DFT results

formula  case  theory  remark  Eth (thermochemical, 0 K) [eV]
gas-phase ion-pair formation e⁻ + B(vinyl) → B⁺ + C2H3⁻ + e⁻  -  r²SCAN-D4//ωB97X-D3(BJ)  not checked against measurements  12.33
gas-phase ion-pair formation e⁻ + Cu(hfac)(vtms) → Cu(vtms)⁺ (rearranged) + hfac⁻ + e⁻  hfac: hexafluoroacetylacetonato, vtms: vinyltrimethylsilane  PBE0-D3(BJ)//ωB97X-D3(BJ)  not checked against measurements  6.53
electron-impact ion-pair formation from gas-phase TiCl3I giving TiCl2I⁺ and Cl⁻  -  B2GP-PLYP-D3(BJ)//ωB97X-D3(BJ)  not checked against measurements  8.95
the gas-phase dissociative ionization e⁻ + VCl3(NCO) → VCl3 + NCO⁺ + 2 e⁻  -  PBE0-D3(BJ)//ωB97X-D3(BJ)  not checked against measurements  14.93